DFT results

HISS run on an N vacancy near the interface of SiO2 on Si3N4, 1.1 Å into the amorphous Si3N4 from interface 2, at a site bonded to 3 Si (remark: one site in one model; the defect moves or rebonds away from this site; the same calculation in HSE06 missed its lab check) finished: transition level above valence band of amorphous Si3N4 (+1/0) = 2.79 eV, transition level above valence band of amorphous Si3N4 (0/-1) = 3.32 eV
r²SCAN run on vacant N site near the boundary between non-crystalline Al2O3 and non-crystalline Si3N4, at a depth of 0.2 Å in amorphous Si3N4 from interface 2, with 2 Al and 2 Si nearest neighbors (remark: one site in one model; the same calculation in HSE06 missed its lab check) finished: transition level above valence band of amorphous Si3N4 (0/-1) = 1.71 eV